Simulation summary

Formula; Space group; Method; Convex hull distance ΔE_hull [meV per atom]; Atomization energy per atom [eV/atom]; ρ_calc [g/cm³]
cubic MgV4S8; F-43m, cubic; DFT (r2SCAN); 11; 4.60; 3.35
monoclinic Rb2TcCl2F4; C2/m, monoclinic; DFT (r2SCAN); 46; 3.97; 3.62